First-principles data

crystal  case  functional  remark  result
amorphous In-Zn mixed oxide with a molar In-to-Zn ratio of 1:3  O atom (bonded to 1 In and 3 Zn; 2.97 Å from the defect) at an O vacancy with one H 4.1 Å away (charge -1; as H on metal; the missing O was bonded to 1 In and 3 Zn; the metals nearest to the vacant site are In at 1.4 Å, Zn at 1.8 Å, Zn at 2.1 Å, Zn at 2.7 Å and Zn at 3.3 Å)  DFT (r2SCAN)  such values missed their lab check; a learned potential made the glass; it may ionize in a larger cell; metals trap two of the electrons, and in HSE06 such forms are almost never as stable as charge +1  quadrupole coupling C_Q of ¹⁷O 2.74 MHz; field-gradient asymmetry η 0.81
amorphous In-Ga mixed oxide with a molar In-to-Ga ratio of 2:1  O atom (bonded to 3 In and 1 Ga; 3.28 Å from the defect) at an O vacancy (charge 0; the missing O was bonded to 2 In and 1 Ga; nearest metals In at 1.7 Å, In at 1.9 Å, Ga at 2.0 Å, In at 3.6 Å and In at 3.8 Å)  HSE06 on r2SCAN geometries  such values missed their lab check; a learned potential made the glass  quadrupole coupling C_Q of ¹⁷O -4.76 MHz
amorphous-phase InGaZnO₄  O atom (neighbours Ga at 1.87 Å (which has 4 O), Zn at 1.95 Å (4 O), Zn at 2.24 Å (5 O), In at 2.26 Å (6 O); 2.58 Å from the defect) at an O vacancy (charge +2; the missing O was bonded to 1 In, 1 Ga and 2 Zn; nearest metals Zn at 2.2 Å, Zn at 2.4 Å, Ga at 2.5 Å, In at 2.6 Å and Ga at 3.5 Å)  HSE06 on r2SCAN geometries  such values missed their lab check; a learned potential made the glass  quadrupole coupling C_Q of ¹⁷O -1.75 MHz; field-gradient asymmetry η 0.60
amorphous indium gallium zinc oxide with an atomic ratio of In:Ga:Zn = 3:1:2  O atom (bonded to 1 In and 2 Zn; 3.92 Å from the defect) at interstitial H (charge +1; as a hydroxyl; nearest metals Zn at 2.5 Å, In at 2.5 Å, In at 2.8 Å, In at 2.9 Å and Ga at 2.9 Å)  HSE06 on r2SCAN geometries  such values missed their lab check; a learned potential made the glass  quadrupole coupling C_Q of ¹⁷O 4.94 MHz
amorphous indium gallium zinc oxide with an atomic ratio of In:Ga:Zn = 1:4:1  O atom (bonded to 3 Ga at 1.79 to 1.95 Å), sample 4, generated by quenching, no defect introduced  LAK on r2SCAN geometries  such values missed their lab check; a learned potential made the glass  quadrupole coupling C_Q of ¹⁷O 4.83 MHz
amorphous In-Zn mixed oxide with a molar In-to-Zn ratio of 5:1  O atom (bonded to 4 In at 2.15 to 2.24 Å), sample 4, generated by quenching, no defect introduced  r2SCAN with semicore states  such values missed their lab check; a learned potential made the glass  quadrupole coupling C_Q of ¹⁷O 1.25 MHz
amorphous indium gallium zinc oxide with an atomic ratio of In:Ga:Zn = 2:1:2  O atom (bonded to 1 Ga and 3 Zn; 2.61 Å from the defect) at interstitial H (charge +1; as a hydroxyl; nearest metals Zn at 2.4 Å, In at 2.7 Å, In at 2.7 Å, In at 2.8 Å and Zn at 2.9 Å)  LAK on r2SCAN geometries  such values missed their lab check; a learned potential made the glass; the sign means little, as η is near 1  quadrupole coupling C_Q of ¹⁷O -1.89 MHz
amorphous Ga-Zn mixed oxide with a molar Ga-to-Zn ratio of 1:1  O atom (bonded to 2 Ga and 1 Zn; 3.57 Å from the defect) at an O vacancy (charge 0; the missing O was bonded to 1 Ga and 2 Zn; nearest metals Zn at 1.4 Å, Ga at 1.7 Å, Zn at 1.9 Å, Ga at 3.1 Å and Ga at 3.4 Å)  DFT (r2SCAN)  such values missed their lab check; a learned potential made the glass  quadrupole coupling C_Q of ¹⁷O 4.26 MHz; field-gradient asymmetry η 0.52
amorphous In-Ga-Zn oxide (In:Ga:Zn = 1:3:2)  O atom (bonded to 2 Ga and 1 Zn; 3.36 Å from the defect) at an O vacancy holding one H (charge +1; as H on metal; the missing O was bonded to 2 Ga and 2 Zn; nearest metals Zn at 1.7 Å, Ga at 1.9 Å, Ga at 2.3 Å, Zn at 2.4 Å and Ga at 3.4 Å)  LAK on r2SCAN geometries  such values missed their lab check; a learned potential made the glass  quadrupole coupling C_Q of ¹⁷O 4.24 MHz
amorphous indium gallium zinc oxide with an atomic ratio of In:Ga:Zn = 3:2:1  O atom (bonded to 1 In and 2 Ga; 2.57 Å from the defect) at an O vacancy holding two H (charge 0; as two H on metals; the missing O was bonded to 3 In and 1 Ga; nearest metals In at 2.1 Å, Ga at 2.2 Å, In at 2.4 Å, In at 2.4 Å and Ga at 3.7 Å)  HSE06 on r2SCAN geometries  such values missed their lab check; a learned potential made the glass  quadrupole coupling C_Q of ¹⁷O 5.37 MHz
amorphous In-Zn mixed oxide with a molar In-to-Zn ratio of 1:1  O atom (bonded to 1 In and 3 Zn; 2.40 Å from the defect) at an O vacancy (charge 0; the missing O was bonded to 2 In and 2 Zn; nearest metals In at 1.4 Å, Zn at 1.7 Å, In at 2.6 Å, Zn at 2.7 Å and Zn at 3.0 Å)  DFT (r2SCAN)  such values missed their lab check; a learned potential made the glass; it may ionize in a larger cell  quadrupole coupling C_Q of ¹⁷O -1.34 MHz; field-gradient asymmetry η 0.89
amorphous In-Ga oxide (In:Ga = 1:5)  O atom (bonded to 3 Ga at 1.85 to 1.90 Å) (the 2nd highest in coupling of 3 such), defect-free, quenched sample 7  LAK on r2SCAN geometries  such values missed their lab check; a learned potential made the glass  quadrupole coupling C_Q of ¹⁷O 5.44 MHz
amorphous In-Ga mixed oxide with a molar In-to-Ga ratio of 1:2  O atom (bonded to 1 In and 2 Ga; 3.09 Å from the defect) at an O vacancy holding two H (charge +2; as one H on metal and a hydroxyl; the missing O was bonded to 2 In and 1 Ga; nearest metals Ga at 1.9 Å, In at 2.7 Å, Ga at 3.0 Å, Ga at 3.2 Å and In at 3.4 Å)  LAK on r2SCAN geometries  such values missed their lab check; a learned potential made the glass  quadrupole coupling C_Q of ¹⁷O -3.35 MHz
amorphous indium gallium zinc oxide with an atomic ratio of In:Ga:Zn = 1:1:2  O atom (bonded to 2 In and 2 Zn; 3.30 Å from the defect) at interstitial H (charge +1; as a hydroxyl; nearest metals Ga at 2.5 Å, In at 2.7 Å, Zn at 2.7 Å, Zn at 2.7 Å and Zn at 2.9 Å)  DFT (r2SCAN)  such values missed their lab check; a learned potential made the glass  quadrupole coupling C_Q of ¹⁷O -2.44 MHz; field-gradient asymmetry η 0.70
amorphous In-Ga-Zn oxide (In:Ga:Zn = 5:1:6)  O atom (bonded to 2 In and 1 Ga at 1.81 to 2.13 Å), defect-free, quenched sample 6  LAK on r2SCAN geometries  such values missed their lab check; a learned potential made the glass  quadrupole coupling C_Q of ¹⁷O 4.31 MHz
amorphous indium gallium zinc oxide with an atomic ratio of In:Ga:Zn = 5:1:3  O atom (bonded to 2 In and 2 Zn at 1.93 to 2.26 Å), sample 5, generated by quenching, no defect introduced  LAK on r2SCAN geometries  such values missed their lab check; a learned potential made the glass  quadrupole coupling C_Q of ¹⁷O 2.34 MHz